Compound  Space group  Case  Theory  Result
Ir-Rh-Co-Ni compound IrRhCoNi  R3m, #160  (11-20)-oriented surface, d_slab = 7.9 Å  DFT (PBEsol)  density of states within about 0.2 eV of the Fermi level 1.627 states/eV per atom; spin polarisation near the Fermi level -25.95 %; largest spin moment on one atom 1.917 μB
Rh-Al compound Rh5Al  P4/mmm, #123  -  r2SCAN+SOC  density of states within about 0.2 eV of the Fermi level 1.062 states/eV per atom